HSE06 ΔSCF on r2SCAN+rVV10 geometries run on hydroxylated monoclinic HfO2(-111), with 2.3 terminal OH, 2.3 bridging OH and 2.3 H2O per nm², F atom (in C4F5; bonded to C; F-C 1.36 Å; one of 3 alike) of reacted hexafluorobutadiene (split into F (on Hf) and C4F5 (on O)), coverage 0.76 per nm² (remark: its lab check passed, but had no case like this; other products may be lower) finished: EB(F 1s) (adsorbate-free surface E_vac = 0, calibrated to one experimental line) = 691.76 eV